{"formula": "reaction TaCl* + H* → Ta* + HCl* on Si-terminated TaSi₂(10-12)", "xc": "optB88-vdW//rev-vdW-DF2", "remark": "this method puts whole depositions too far uphill", "reaction energy (each species adsorbed separately) [eV]": 2.70}